Relaxed structures from a DFT study of interstitial Cu at the As core of the 90° Shockley partial in AlAs (F-43m)

They can include metastable forms and reference structures, such as a clean host or a free molecule. Learned potentials proposed many of the starting structures, and made any amorphous part.

The host after the guest has left (288 Al and 288 As atoms), relaxed in r2SCAN:
576
Lattice="19.6482 -19.728 0.0167 22.0094 19.728 -0.0284 0 0 16.0645" pbc="T T T"
As 20.417 -16.862 0.034
Al 22.708 -16.025 0.033
As 15.655 -13.585 0.026
As 22.614 -13.565 0.014
Al 17.979 -12.757 0.022
As 10.975 -10.286 0.028
As 17.967 -10.288 0.011
Al 20.29 -9.463 0.004
Al 8.616 -6.133 0.024
As 8.536 -3.664 0.03
Al 3.819 -2.867 0.031
Al 1.109 0.411 0.043
Al 27.807 0.39 -0.008
As 28.157 2.85 -0.007
As 35.422 2.827 0.03
As 7.623 2.892 -0.003
Al 37.756 3.673 0.008
As 30.618 6.106 0.029
As 23.625 6.171 -0.014
Al 32.959 6.944 0.019
Al 25.958 6.991 -0.005
As 19.059 9.448 -0.008
As 25.995 9.456 -0.003
Al 14.454 10.23 -0.001
Al 21.364 10.28 -0.009
Al 28.325 10.275 0.01
As 14.427 12.666 0.021
As 21.325 12.736 -0.001
As 28.305 12.747 0.002
Al 16.712 13.506 0.03
Al 23.631 13.565 -0.002
As 23.524 16.021 0.002
Al 18.864 16.845 0.033
As 36.263 -3.78 0.113
As 3.459 -0.419 0.101
As 38.165 -0.429 0.071
Al 7.984 0.434 0.073
Al 30.55 3.614 0.053
Al 14.066 0.631 0.157
Al 35.804 0.383 0.282
Al 11.519 0.647 1.526
As 29.169 -0.475 1.826
As 12.255 -3.61 1.874
Al 28.565 -2.867 1.945
As 10.949 2.982 1.936
As 16.962 -16.85 2.046
Al 19.271 -16.024 2.044
As 19.163 -13.562 2.03
As 26.053 -13.516 1.994
Al 14.479 -12.766 2.038
Al 21.47 -12.738 2.023
As 14.477 -10.282 2.023
As 21.449 -10.277 2.011
As 28.332 -10.258 1.98
Al 16.812 -9.46 2.022
Al 30.649 -9.497 1.983
Al 9.82 -9.421 2.04
Al 23.754 -9.439 2.005
As 30.644 -7.071 1.974
As 16.862 -6.987 2.018
As 23.801 -6.982 1.993
As 9.837 -6.921 2.03
Al 19.202 -6.172 2.007
Al 26.115 -6.161 1.981
Al 32.924 -6.235 2.037
Al 12.188 -6.104 1.961
As 5.043 -3.668 2.045
As 19.338 -3.708 2.007
As 26.245 -3.704 1.963
Al 14.684 -2.864 1.975
Al 21.684 -2.866 1.992
As 15.187 -0.434 2.039
As 21.985 -0.413 1.998
Al 17.508 0.413 1.992
Al 24.33 0.433 1.977
Al 39.358 0.425 2.021
As 31.856 2.736 2.016
As 4.216 2.871 2.02
As 17.744 2.863 1.989
As 24.66 2.885 1.992
Al 34.225 3.616 2.04
Al 20.059 3.705 1.989
Al 27.032 3.696 2.003
Al 6.468 3.768 1.981
Al 13.224 3.826 1.99
As 34.156 6.107 2.021
As 13.284 6.248 1.99
As 20.165 6.161 1.991
As 27.119 6.164 2.005
Al 29.475 6.949 2.041
Al 8.694 7.037 1.951
Al 15.6 6.996 1.994
Al 22.479 7.001 1.993
As 15.611 9.431 1.999
As 29.506 9.441 2.02
As 22.517 9.461 2
Al 17.911 10.253 2.004
Al 24.835 10.292 2.004
As 17.879 12.696 2.02
As 24.813 12.757 2.009
Al 20.163 13.552 2.009
Al 27.133 13.593 2.011
As 20.055 16.005 2.017
Al 22.337 16.848 2.009
As 22.033 19.303 2.024
As 32.86 -3.787 2.081
Al 35.097 -2.867 2.096
Al 7.363 -2.796 2.07
Al 31.917 0.241 2.084
Al 4.657 0.43 2.078
As 7.057 -0.341 2.193
As 34.587 -0.449 2.255
As 11.81 -0.42 3.736
Al 27.913 0.364 3.77
As 29.515 -3.905 3.946
Al 11.18 -2.811 3.938
As 25.527 -0.411 3.929
As 15.688 -13.554 4.045
As 22.621 -13.567 4.033
Al 18.007 -12.738 4.04
Al 24.913 -12.732 4.019
As 10.985 -10.282 4.043
As 17.986 -10.273 4.027
As 24.883 -10.282 4.01
Al 20.306 -9.453 4.02
Al 27.184 -9.475 3.994
Al 13.314 -9.426 4.026
As 20.358 -6.99 4.01
As 27.194 -7.04 3.991
As 13.341 -6.93 4.002
Al 29.51 -6.314 3.985
Al 22.677 -6.152 3.999
Al 15.7 -6.145 4.022
Al 8.68 -6.029 4.042
As 36.298 -3.752 4.039
As 15.804 -3.668 4.024
As 22.822 -3.694 3.989
Al 3.804 -2.869 4.046
Al 18.193 -2.874 4.01
Al 25.152 -2.856 3.963
As 18.528 -0.423 4.046
As 38.292 -0.415 4.037
Al 1.147 0.423 4.047
Al 14.083 0.424 4.038
Al 20.883 0.423 4.015
Al 35.966 0.435 4.02
As 28.242 2.819 3.975
As 14.316 2.88 3.967
As 21.177 2.875 3.999
As 35.491 2.877 4.046
As 7.543 3.016 4.017
Al 30.677 3.527 4.044
Al 16.622 3.698 3.992
Al 23.513 3.719 3.99
Al 37.808 3.711 4.034
Al 9.824 3.824 3.977
As 30.66 6.048 4.033
As 16.716 6.147 3.996
As 23.629 6.182 4
As 9.843 6.257 3.955
Al 32.985 6.948 4.026
Al 12.142 7.044 3.994
Al 19.024 6.977 4
Al 25.962 7.01 4.002
As 19.055 9.427 4.006
As 12.146 9.472 3.992
As 26.012 9.482 4.01
Al 14.461 10.24 3.999
Al 21.356 10.274 4.008
Al 28.346 10.318 4.014
As 14.445 12.675 4.005
As 21.323 12.731 4.015
As 28.357 12.808 4.014
Al 16.726 13.526 4.016
Al 23.626 13.563 4.015
As 23.515 16.02 4.02
Al 18.907 16.853 4.022
As 20.432 -16.853 4.058
Al 22.728 -16.024 4.052
As 8.71 -3.504 4.051
Al 31.745 -3.048 4.148
As 3.487 -0.413 4.057
Al 8.031 0.622 4.295
As 31.38 -0.625 4.579
Al 10.359 0.644 5.385
As 29.052 -0.583 5.714
Al 28.535 -2.989 5.945
Al 24.41 0.432 5.941
As 10.963 2.965 5.941
As 26.051 -13.514 6.045
Al 21.472 -12.742 6.044
As 14.493 -10.262 6.032
As 21.447 -10.28 6.031
As 28.335 -10.258 6.006
Al 16.826 -9.451 6.034
Al 30.646 -9.478 6.021
Al 9.821 -9.418 6.045
Al 23.752 -9.444 6.017
As 16.875 -6.982 6.019
As 23.793 -6.989 6.01
As 30.652 -7.047 6.017
As 9.838 -6.919 6.046
Al 32.966 -6.295 6.045
Al 19.214 -6.167 6.017
Al 26.106 -6.181 5.999
Al 12.188 -6.096 6.029
As 5.015 -3.696 6.047
As 19.357 -3.705 6.005
As 26.209 -3.727 5.984
As 12.249 -3.598 6.027
Al 21.706 -2.863 5.996
Al 35.182 -2.925 6.045
Al 7.324 -2.82 6.049
As 34.996 -0.455 6.012
As 22.056 -0.414 5.986
As 17.723 2.86 6.005
As 24.675 2.886 5.982
Al 20.046 3.701 6.003
Al 27.043 3.685 5.953
Al 13.237 3.769 5.959
As 13.28 6.206 5.988
As 20.158 6.158 6.009
As 27.126 6.158 5.995
As 34.193 6.158 6.037
Al 8.697 7.032 5.979
Al 15.59 6.986 5.998
Al 22.473 6.998 6.006
Al 29.475 6.961 6.004
As 15.608 9.424 6.002
As 22.511 9.457 6.016
As 29.505 9.451 6.014
Al 17.909 10.249 6.01
Al 24.829 10.285 6.015
As 17.881 12.694 6.012
As 24.801 12.746 6.023
Al 20.167 13.555 6.024
Al 27.119 13.574 6.017
As 20.062 16.011 6.03
Al 22.345 16.854 6.034
As 22.074 19.314 6.045
As 16.962 -16.852 6.085
Al 19.273 -16.029 6.075
As 19.164 -13.565 6.054
Al 14.51 -12.738 6.053
As 32.961 -3.868 6.074
Al 14.661 -2.842 6.056
As 14.998 -0.384 6.147
Al 4.497 0.42 6.116
Al 17.393 0.416 6.056
Al 39.383 0.426 6.058
As 31.967 2.795 6.094
As 4.203 2.877 6.059
Al 34.294 3.688 6.063
Al 6.465 3.768 6.05
As 6.795 -0.409 6.155
Al 32.727 0.413 6.312
As 10.342 -0.394 7.705
As 25.576 -0.407 7.917
Al 27.979 0.418 7.856
As 28.229 2.867 7.95
Al 9.857 3.802 7.948
Al 24.902 -12.691 8.04
As 17.976 -10.279 8.048
As 24.891 -10.244 8.029
Al 13.321 -9.453 8.045
Al 20.299 -9.456 8.039
Al 27.199 -9.435 8.012
As 13.369 -6.971 8.017
As 20.351 -6.99 8.03
As 27.233 -6.986 8.011
Al 15.721 -6.172 8.033
Al 22.674 -6.154 8.02
Al 29.546 -6.197 8.019
As 36.318 -3.805 8.03
As 15.858 -3.706 8.022
As 22.819 -3.691 8.008
As 29.619 -3.74 8.002
Al 18.227 -2.885 8.018
Al 25.154 -2.852 7.99
Al 10.861 -2.82 7.954
As 18.584 -0.438 8.005
Al 20.922 0.419 7.986
Al 36.021 0.418 8.008
As 7.621 2.893 8.033
As 21.183 2.872 8.003
As 14.343 3.027 8.008
Al 30.625 3.65 8.014
Al 16.669 3.748 8.013
Al 23.52 3.711 7.988
As 30.635 6.132 8.016
As 9.842 6.234 7.983
As 16.733 6.185 8.01
As 23.625 6.171 8.009
Al 12.146 7.012 7.999
Al 19.037 7.003 8.018
Al 25.959 6.989 8.003
Al 32.978 6.964 8.035
As 12.147 9.444 8.006
As 19.057 9.452 8.025
As 25.994 9.455 8.02
Al 14.465 10.206 8.017
Al 21.361 10.284 8.026
Al 28.322 10.28 8.022
As 14.454 12.634 8.031
As 21.323 12.739 8.037
As 28.302 12.751 8.028
Al 16.737 13.483 8.023
Al 23.629 13.567 8.036
As 23.521 16.024 8.047
Al 18.913 16.831 8.048
As 20.415 -16.86 8.097
Al 22.708 -16.024 8.081
As 15.672 -13.572 8.071
As 22.618 -13.562 8.058
Al 17.994 -12.748 8.064
As 10.982 -10.271 8.059
Al 8.614 -6.131 8.056
As 8.533 -3.662 8.064
Al 31.952 -3.049 8.124
Al 3.816 -2.866 8.073
As 38.32 -0.435 8.083
Al 1.111 0.413 8.129
Al 7.979 0.434 8.111
As 35.46 2.843 8.092
Al 37.789 3.687 8.08
As 3.459 -0.418 8.154
Al 14.063 0.631 8.192
As 32.538 -0.664 8.515
Al 11.517 0.645 9.56
As 34.731 -0.64 9.791
As 12.257 -3.608 9.906
Al 24.394 0.427 9.943
As 26.052 -13.515 10.031
As 21.442 -10.286 10.048
As 28.327 -10.255 10.018
Al 30.638 -9.492 10.027
Al 23.749 -9.441 10.04
As 30.636 -7.061 10.027
As 23.798 -6.983 10.029
Al 19.199 -6.177 10.039
Al 26.111 -6.157 10.018
Al 12.189 -6.102 9.996
As 19.344 -3.71 10.035
As 26.23 -3.698 10.007
Al 35.182 -3.059 10.046
Al 14.686 -2.862 10.007
Al 21.691 -2.866 10.014
Al 28.547 -2.889 10.008
As 22.029 -0.414 9.995
As 28.847 -0.432 9.954
Al 17.517 0.416 10.019
As 17.747 2.868 10.018
As 24.667 2.88 9.989
As 10.95 2.98 9.968
Al 20.065 3.707 10.016
Al 27.03 3.689 9.975
Al 6.469 3.769 10.018
Al 13.225 3.823 10.022
As 34.12 6.075 10.045
As 13.286 6.243 10.022
As 20.166 6.164 10.024
As 27.12 6.159 10.006
Al 8.692 7.038 9.988
Al 15.605 6.984 10.024
Al 22.484 6.998 10.023
Al 29.462 6.981 10.025
As 15.617 9.414 10.024
As 22.516 9.459 10.034
As 29.5 9.463 10.032
Al 17.908 10.26 10.038
Al 24.836 10.286 10.033
As 24.81 12.752 10.045
Al 20.158 13.554 10.048
Al 27.13 13.587 10.044
As 16.93 -16.906 10.119
Al 19.239 -16.049 10.107
As 19.144 -13.585 10.075
Al 14.452 -12.803 10.078
Al 21.455 -12.749 10.064
As 14.467 -10.309 10.061
Al 16.801 -9.476 10.058
Al 9.82 -9.418 10.07
As 16.859 -6.999 10.052
As 9.838 -6.919 10.062
Al 32.956 -6.362 10.073
As 32.951 -3.956 10.12
As 5.039 -3.673 10.084
Al 7.359 -2.799 10.107
As 15.195 -0.432 10.069
Al 4.651 0.426 10.129
Al 31.136 0.417 10.148
As 31.688 2.83 10.068
As 4.22 2.869 10.062
Al 34.117 3.572 10.072
As 17.87 12.707 10.052
As 20.042 16.002 10.069
Al 22.323 16.848 10.058
As 21.981 19.296 10.091
As 7.053 -0.344 10.232
Al 39.254 0.349 10.202
As 11.816 -0.421 11.768
As 24.892 -10.266 12.043
Al 27.194 -9.441 12.029
As 20.339 -7.017 12.042
As 27.222 -6.992 12.027
As 13.339 -6.939 12.033
Al 22.658 -6.166 12.033
Al 29.535 -6.208 12.03
As 29.6 -3.755 12.019
As 22.799 -3.705 12.023
Al 18.195 -2.876 12.037
Al 25.124 -2.863 12.013
Al 11.181 -2.812 11.97
As 25.417 -0.409 11.989
Al 20.909 0.416 12.025
Al 27.737 0.442 11.963
As 14.321 2.879 11.998
As 21.188 2.869 12.022
As 28.141 2.881 12.015
As 7.549 3.011 12.049
Al 16.627 3.699 12.025
Al 23.527 3.705 12.013
Al 9.827 3.819 12.009
As 16.719 6.148 12.033
As 9.842 6.25 11.986
As 23.637 6.17 12.026
Al 12.141 7.031 12.024
Al 19.025 6.982 12.034
Al 25.971 6.994 12.027
As 19.048 9.437 12.045
As 12.145 9.456 12.021
As 26.015 9.469 12.037
Al 14.472 10.184 12.039
Al 21.353 10.274 12.044
Al 28.346 10.31 12.046
As 14.465 12.599 12.05
As 28.357 12.801 12.046
As 20.433 -16.869 12.099
Al 22.724 -16.026 12.088
As 15.596 -13.691 12.082
As 22.62 -13.567 12.067
Al 17.932 -12.813 12.076
Al 24.912 -12.721 12.053
As 10.979 -10.29 12.075
As 17.949 -10.332 12.061
Al 20.274 -9.485 12.053
Al 13.306 -9.438 12.058
Al 15.697 -6.151 12.054
Al 8.68 -6.032 12.075
As 36.292 -3.757 12.111
As 15.805 -3.672 12.053
As 8.712 -3.508 12.083
Al 31.899 -2.97 12.079
Al 3.792 -2.875 12.085
As 32.122 -0.51 12.102
As 37.929 -0.461 12.089
As 3.462 -0.421 12.101
As 18.546 -0.425 12.066
Al 34.481 0.297 12.142
Al 1.107 0.399 12.106
Al 14.09 0.423 12.069
As 35.23 2.69 12.093
Al 37.661 3.528 12.078
Al 30.517 3.691 12.065
As 30.602 6.158 12.054
Al 32.961 6.938 12.059
As 21.312 12.731 12.057
Al 16.716 13.519 12.064
Al 23.618 13.559 12.053
As 23.501 16.015 12.065
Al 18.894 16.905 12.072
Al 8.04 0.617 12.326
Al 10.367 0.643 13.417
As 28.325 -10.267 14.033
Al 30.633 -9.497 14.041
Al 23.743 -9.445 14.046
As 30.63 -7.072 14.034
As 16.859 -7.009 14.049
As 23.788 -6.988 14.041
Al 19.198 -6.185 14.047
Al 26.099 -6.16 14.032
As 32.926 -3.959 14.048
As 19.34 -3.72 14.036
As 26.207 -3.704 14.025
Al 21.685 -2.874 14.033
Al 28.52 -2.891 14.014
As 22.015 -0.423 14.033
As 28.758 -0.434 13.985
Al 39.193 0.341 14.022
Al 24.352 0.432 14.025
Al 31.054 0.404 14.02
As 17.73 2.859 14.037
As 24.651 2.883 14.034
As 10.967 2.964 13.973
Al 20.057 3.695 14.033
Al 27.007 3.7 14.046
Al 13.242 3.765 13.991
As 13.283 6.201 14.019
As 20.164 6.153 14.039
As 27.112 6.168 14.048
Al 8.693 7.025 14.006
Al 15.594 6.981 14.041
Al 22.482 6.988 14.037
As 22.515 9.448 14.047
Al 24.834 10.275 14.048
As 16.918 -16.91 14.101
Al 19.231 -16.057 14.089
As 19.138 -13.591 14.079
As 26.049 -13.518 14.074
Al 14.442 -12.81 14.08
Al 21.45 -12.755 14.07
As 14.462 -10.317 14.06
As 21.436 -10.291 14.06
Al 16.797 -9.485 14.063
Al 9.819 -9.423 14.081
As 9.838 -6.924 14.078
Al 32.947 -6.361 14.054
Al 12.187 -6.098 14.058
As 5.018 -3.705 14.077
As 12.251 -3.6 14.057
Al 7.326 -2.824 14.079
Al 14.663 -2.843 14.085
Al 4.506 0.416 14.139
Al 17.404 0.414 14.08
As 31.658 2.814 14.078
As 4.211 2.873 14.085
Al 34.09 3.56 14.101
Al 6.469 3.766 14.079
As 34.109 6.065 14.078
Al 29.457 6.976 14.079
As 15.608 9.418 14.059
As 29.498 9.459 14.063
Al 17.902 10.261 14.054
As 17.861 12.711 14.074
As 24.804 12.736 14.053
Al 20.15 13.562 14.066
Al 27.121 13.565 14.051
As 20.028 16.014 14.081
Al 22.313 16.856 14.073
As 21.964 19.305 14.08
Al 35.135 -3.028 14.161
As 6.801 -0.414 14.183
As 15.007 -0.384 14.176
As 34.58 -0.632 14.513
As 10.347 -0.395 15.736
As 32.313 -0.662 15.773
Al 27.19 -9.449 16.04
As 13.365 -6.98 16.045
As 27.213 -7.006 16.035
Al 29.523 -6.235 16.035
As 29.571 -3.798 16.008
As 22.796 -3.701 16.046
Al 31.872 -3.067 16.026
Al 25.122 -2.858 16.039
Al 10.863 -2.821 15.985
As 18.57 -0.443 16.043
As 25.444 -0.409 16.045
Al 20.902 0.417 16.036
As 21.179 2.869 16.044
As 14.345 3.027 16.042
Al 16.672 3.745 16.047
Al 23.515 3.711 16.047
Al 9.859 3.801 15.978
As 9.844 6.233 16.01
Al 12.148 7.009 16.027
Al 19.04 6.999 16.047
As 12.147 9.439 16.026
Al 24.898 -12.697 16.066
As 24.883 -10.252 16.057
Al 13.313 -9.463 16.07
As 20.341 -6.998 16.06
Al 15.716 -6.178 16.061
Al 22.663 -6.161 16.052
As 15.852 -3.711 16.053
Al 18.22 -2.891 16.051
As 16.735 6.183 16.051
